Calculated properties

Task: estimate the LAK on r2SCAN geometries result for an O atom (bonded to 1 In, 1 Ga and 2 Zn at 1.94 to 2.22 Å) in low-density a-InGaZnO4 (ρ = 5.53 g/cm³) (pristine, quenched model 1) (remark: such values missed their lab check; a learned potential made the glass).
Answer: ¹⁷O C_Q -0.85 MHz

Q: What does HSE06 on r2SCAN geometries give for an O atom (bonded to 1 In, 1 Ga and 1 Zn; to 1 In, 1 Ga and 2 Zn without the defect; 2.54 Å from the defect) at an O vacancy (charge 0; the missing O was bonded to 1 Ga and 3 Zn; nearest metals Zn at 1.5 Å, Zn at 1.6 Å, Zn at 1.9 Å, Ga at 2.6 Å and Zn at 3.1 Å) in amorphous In-Ga-Zn oxide (In:Ga:Zn = 1:3:6) (remark: such values missed their lab check; a learned potential made the glass; includes a lasting rearrangement of the glass)?
A: The ¹⁷O C_Q is 5.05 MHz.

Q: What does DFT-r2SCAN give for an O atom (bonded to 4 In; 2.79 Å from the defect) at an O vacancy holding one H (charge -1; as H on metal; the missing O was bonded to 2 In and 1 Ga; nearest metals Ga at 2.0 Å, In at 2.7 Å, In at 3.0 Å, In at 3.1 Å and In at 3.4 Å) in non-crystalline In–Ga–Zn oxide with [In]:[Ga]:[Zn] = 10:1:1 (remark: such values missed their lab check; a learned potential made the glass; it may ionize in a larger cell; metals trap two of the electrons, and in HSE06 such forms are almost never as stable as charge +1; includes a lasting rearrangement of the glass)?
A: The ¹⁷O C_Q is -2.93 MHz and the quadrupole asymmetry parameter η is 0.26.

Task: estimate the r2SCAN with semicore states result for an O atom (bonded to 2 In and 1 Ga at 1.80 to 2.19 Å) in amorphous In-Ga-Zn oxide (In:Ga:Zn = 3:1:2) (defect-free, quenched sample 3) (remark: such values missed their lab check; a learned potential made the glass; the sign means little, as η is near 1).
Answer: ¹⁷O C_Q 5.24 MHz

Task: estimate the DFT-r2SCAN result for an O atom (bonded to 1 In, 1 Ga and 1 Zn at 1.83 to 2.13 Å) in non-crystalline In–Ga–Zn oxide with [In]:[Ga]:[Zn] = 2:1:2 (pristine, quenched model 2) (remark: such values missed their lab check; a learned potential made the glass).
Answer: ¹⁷O C_Q 4.91 MHz and quadrupole asymmetry parameter η 0.51

Task: estimate the HSE06 on r2SCAN geometries result for an O atom (bonded to 3 In and 1 Ga; 1.64 Å from the defect) at an O vacancy (charge +2; the missing O was bonded to 4 In and 1 Ga; nearest metals Ga at 2.2 Å, In at 2.2 Å, In at 2.4 Å, In at 2.5 Å and In at 2.6 Å) in amorphous In-Ga mixed oxide with a molar In-to-Ga ratio of 3:1 (remark: such values missed their lab check; a learned potential made the glass; includes a lasting rearrangement of the glass).
Answer: ¹⁷O C_Q 2.53 MHz

Q: What does DFT-r2SCAN give for an O atom (bonded to 1 In and 3 Zn at 1.88 to 2.14 Å) in non-crystalline In–Ga–Zn oxide with [In]:[Ga]:[Zn] = 1:1:2 (pristine, quenched model 6) (remark: such values missed their lab check; a learned potential made the glass)?
A: The ¹⁷O C_Q is -1.23 MHz and the quadrupole asymmetry parameter η is 0.55.

Task: estimate the HSE06 on r2SCAN geometries result for an O atom (bonded to 1 In and 2 Ga; 3.15 Å from the defect) at interstitial H (charge -1; as a hydroxyl; nearest metals Zn at 2.3 Å, Ga at 2.4 Å, Ga at 2.4 Å, In at 2.8 Å and In at 2.9 Å) in non-crystalline In–Ga–Zn oxide with [In]:[Ga]:[Zn] = 2:2:1 (remark: such values missed their lab check; a learned potential made the glass; it may ionize in a larger cell; metals trap two of the electrons, and in HSE06 such forms are almost never as stable as charge +1).
Answer: ¹⁷O C_Q 5.73 MHz

Task: estimate the LAK on r2SCAN geometries result for an O atom (bonded to 2 Ga and 1 Zn; 3.29 Å from the defect) at interstitial H (charge -1; as a hydroxyl; nearest metals Zn at 2.6 Å, Ga at 2.6 Å, In at 2.8 Å, Ga at 2.9 Å and Zn at 3.3 Å) in amorphous In-Ga-Zn oxide (In:Ga:Zn = 3:2:1) (remark: such values missed their lab check; a learned potential made the glass; metals trap two of the electrons, and in HSE06 such forms are almost never as stable as charge +1; includes a lasting rearrangement of the glass).
Answer: ¹⁷O C_Q -4.02 MHz

Task: estimate the HSE06 on r2SCAN geometries result for an O atom (bonded to 3 In and 1 Zn; 3.75 Å from the defect) at an O vacancy (charge +2; the missing O was bonded to 2 In, 1 Ga and 1 Zn; nearest metals Zn at 2.2 Å, Ga at 2.4 Å, In at 2.4 Å, In at 2.6 Å and Zn at 3.5 Å) in non-crystalline In–Ga–Zn oxide with [In]:[Ga]:[Zn] = 2:1:1 (remark: such values missed their lab check; a learned potential made the glass).
Answer: ¹⁷O C_Q 3.48 MHz

Q: What does LAK on r2SCAN geometries give for an O atom (bonded to 2 In and 1 Ga; 2.92 Å from the defect) at interstitial H (charge -1; as a hydroxyl; nearest metals Zn at 2.3 Å, Ga at 2.5 Å, In at 2.5 Å, Zn at 2.7 Å and Ga at 2.8 Å) in amorphous In-Ga-Zn oxide (In:Ga:Zn = 4:1:1) (remark: such values missed their lab check; a learned potential made the glass; it may ionize in a larger cell; metals trap two of the electrons, and in HSE06 such forms are almost never as stable as charge +1)?
A: The ¹⁷O C_Q is 4.32 MHz.

Q: What does DFT-r2SCAN give for an O atom (bonded to 2 In and 2 Zn; 3.41 Å from the defect) at an O vacancy holding one H (charge +1; as H on metal; the missing O was bonded to 1 In and 3 Zn; nearest metals Zn at 1.9 Å, In at 1.9 Å, Zn at 2.1 Å, Zn at 2.6 Å and Zn at 3.3 Å) in amorphous In-Zn mixed oxide with a molar In-to-Zn ratio of 1:1 (remark: such values missed their lab check; a learned potential made the glass)?
A: The ¹⁷O C_Q is 1.44 MHz and the quadrupole asymmetry parameter η is 0.56.

Task: estimate the LAK on r2SCAN geometries result for an O atom (bonded to 2 Ga and 1 Zn; 3.43 Å from the defect) at interstitial H (charge -1; as a hydroxyl; nearest metals Zn at 2.4 Å, Ga at 2.5 Å, Zn at 2.6 Å, Ga at 2.7 Å and Zn at 2.7 Å) in non-crystalline In–Ga–Zn oxide with [In]:[Ga]:[Zn] = 1:2:1 (remark: such values missed their lab check; a learned potential made the glass; it may ionize in a larger cell; metals trap two of the electrons, and in HSE06 such forms are almost never as stable as charge +1).
Answer: ¹⁷O C_Q 4.37 MHz

Task: estimate the DFT-r2SCAN result for an O atom (bonded to 3 Ga at 1.88 to 1.98 Å) in amorphous In-Ga mixed oxide with a molar In-to-Ga ratio of 1:1 (pristine, quenched model 2) (remark: such values missed their lab check; a learned potential made the glass).
Answer: ¹⁷O C_Q 5.46 MHz and quadrupole asymmetry parameter η 0.55

Task: estimate the LAK on r2SCAN geometries result for an O atom (bonded to 1 Ga and 2 Zn; 3.66 Å from the defect) at interstitial H (charge -1; as a hydroxyl; nearest metals Ga at 2.5 Å, Zn at 2.7 Å, In at 2.8 Å, Ga at 3.4 Å and Zn at 3.6 Å) in non-crystalline In–Ga–Zn oxide with [In]:[Ga]:[Zn] = 1:1:4 (remark: such values missed their lab check; a learned potential made the glass; metals trap two of the electrons, and in HSE06 such forms are almost never as stable as charge +1; includes a lasting rearrangement of the glass).
Answer: ¹⁷O C_Q 4.89 MHz

Task: estimate the r2SCAN with semicore states result for an O atom (bonded to 3 In and 2 Zn at 2.04 to 2.40 Å) in amorphous In-Zn mixed oxide with a molar In-to-Zn ratio of 1:5 (pristine, quenched model 2) (remark: such values missed their lab check; a learned potential made the glass).
Answer: ¹⁷O C_Q 2.38 MHz

Task: estimate the HSE06 on r2SCAN geometries result for an O atom (bonded to 2 In and 1 Ga; 2.29 Å from the defect) at an O vacancy holding two H (charge +2; as one H on metal and a hydroxyl; the missing O was bonded to 2 In and 2 Zn; nearest metals In at 2.0 Å, Zn at 2.2 Å, In at 2.4 Å, Zn at 2.7 Å and Zn at 3.1 Å) in non-crystalline In–Ga–Zn oxide with [In]:[Ga]:[Zn] = 3:1:1 (remark: such values missed their lab check; a learned potential made the glass; the sign means little, as η is near 1).
Answer: ¹⁷O C_Q -2.22 MHz

Task: estimate the HSE06 on r2SCAN geometries result for an O atom (bonded to 4 In and 1 Zn; to 3 In and 1 Zn without the defect; 3.00 Å from the defect) at interstitial H (charge -1; as H on metal; nearest metals In at 1.8 Å, Ga at 2.0 Å, Ga at 2.6 Å, Zn at 2.8 Å and In at 3.4 Å) in non-crystalline In–Ga–Zn oxide with [In]:[Ga]:[Zn] = 5:1:3 (remark: such values missed their lab check; a learned potential made the glass; usually not the lowest form at this charge).
Answer: ¹⁷O C_Q 3.42 MHz

Q: What does DFT-r2SCAN give for an O atom (bonded to 2 In and 2 Zn; 3.01 Å from the defect) at interstitial H (charge -1; as H on metal; nearest metals Zn at 1.7 Å, In at 2.0 Å, Zn at 2.4 Å, Ga at 3.2 Å and In at 3.2 Å) in non-crystalline In–Ga–Zn oxide with [In]:[Ga]:[Zn] = 4:2:3 (remark: such values missed their lab check; a learned potential made the glass; usually not the lowest form at this charge)?
A: The ¹⁷O C_Q is -0.63 MHz and the quadrupole asymmetry parameter η is 0.52.

Q: What does HSE06 on r2SCAN geometries give for an O atom (bonded to 1 In and 3 Ga; to 3 Ga without the defect; 3.74 Å from the defect) at an O vacancy (charge 0; the missing O was bonded to 1 In and 2 Ga; nearest metals Ga at 1.4 Å, Ga at 2.0 Å, In at 2.1 Å, Ga at 3.4 Å and Ga at 3.4 Å) in amorphous In-Ga mixed oxide with a molar In-to-Ga ratio of 1:2 (remark: such values missed their lab check; a learned potential made the glass)?
A: The ¹⁷O C_Q is 2.52 MHz.

Q: What does HSE06 on r2SCAN geometries give for an O atom (bonded to 1 In and 2 Ga; 2.81 Å from the defect) at interstitial H (charge +1; as a hydroxyl; nearest metals Ga at 2.5 Å, In at 2.7 Å, Ga at 2.8 Å, In at 3.1 Å and Ga at 3.2 Å) in non-crystalline In–Ga–Zn oxide with [In]:[Ga]:[Zn] = 1:4:1 (remark: such values missed their lab check; a learned potential made the glass)?
A: The ¹⁷O C_Q is 6.29 MHz.

Task: estimate the r2SCAN with semicore states result for an O atom (bonded to 3 In and 1 Ga at 2.00 to 2.27 Å) in amorphous In-Ga oxide (In:Ga = 2:1) (defect-free, quenched sample 2) (remark: such values missed their lab check; a learned potential made the glass).
Answer: ¹⁷O C_Q -1.90 MHz

Q: What does r2SCAN with semicore states give for an O atom (bonded to 3 Ga at 1.84 to 1.90 Å) in amorphous Ga-Zn mixed oxide with a molar Ga-to-Zn ratio of 5:1 (pristine, quenched model 2) (remark: such values missed their lab check; a learned potential made the glass)?
A: The ¹⁷O C_Q is 4.45 MHz.

Task: estimate the r2SCAN with semicore states result for an O atom (bonded to 2 Ga and 2 Zn at 1.86 to 2.15 Å) in amorphous Ga-Zn mixed oxide with a molar Ga-to-Zn ratio of 1:2 (pristine, quenched model 2) (remark: such values missed their lab check; a learned potential made the glass).
Answer: ¹⁷O C_Q 3.52 MHz